Computed values

[r2SCAN+rVV10] C16H14BrNO2S2 (P-1): m_h* at 11° from [1−10] = 2.9 m_e, m_h* at 11° from [110] = 16 m_e, effective hole mass along a direction tilted 11° from the normal to the a–b plane = 43 m_e